Formula & Case & Method & Substitution energy [eV] \\
\hline
tetragonal SrTiO$_3$ & Lu dopant on a Ti site, sublattice concentration 1/8 & DFT (PBEsol) & 2.53 \\